Calculated properties

formula & space group & system & theory & result \\
\hline
Zr$_{15}$WO$_9$N$_{16}$(40-41) & R3, no. 146 & - & r2SCAN meta-GGA & surface energy 1.28 J/m2 \\
CsAlMo2O8 & P-3m1 & - & DD-RSH-CAM & calculated band gap by DD-RSH-CAM 7.76 eV \\
niobium germanium carbide MAX phase(10-10) & - & - & r2SCAN meta-GGA & work function 4.05 eV \\
intermetallic Fe$_2$Al$_5$(11-20) & P6$_3$/mmc, no. 194 & - & r2SCAN meta-GGA & surface energy 1.64 J/m2 \\
Rb2BeH4 & Pnma & (001) surface & r2SCAN meta-GGA & surface energy 0.23 J/m2 \\
LuP2O2N3 & P21/c & - & HSE06 hybrid DFT & calculated least direct gap 5.67 eV \\
intermetallic FeCo$_4$Al$_3$ & P4/mmm, no. 123 & - & r2SCAN meta-GGA & largest atomic moment 3.02 μB; magnetisation 0.00 T; size of the spin polarisation at Fermi level 0.00 %; lead of parallel spins over the best other order -12 meV per magnetic atom \\
LaSiC6 & P6/mmm & - & r²SCAN+D4 & bulk modulus 132 GPa \\
NaCaHO & P4/nmm & - & r²SCAN+rVV10 & energy of formation -1.77 eV/atom \\
terbium iridium silicide (TbIrSi) & Pnma, no. 62 & - & DFT (PBEsol) & shear modulus 71 GPa; Young's modulus 184 GPa \\
sodium silver molybdenum chloride (Na$_2$AgMoCl$_6$) & P-31c, no. 163 & neutral Ag vacancy defect & r²SCAN+rVV10 & change of the net moment by a vacancy 0.37 μB \\
molybdenum silicide (MoSi) & P4/nmm, no. 129 & - & r2SCAN meta-GGA & spin polarisation of the current, negative for the minority spin 0.00 %; lowest plasma frequency of any direction 3.46 eV; highest plasma frequency of any direction 4.00 eV; resistivity times mean free path 18.3 10⁻¹⁶ Ω m²; resistivity times mean free path, along the best axis 16.9 10⁻¹⁶ Ω m²; resistivity times mean free path, along the worst axis 21.9 10⁻¹⁶ Ω m² \\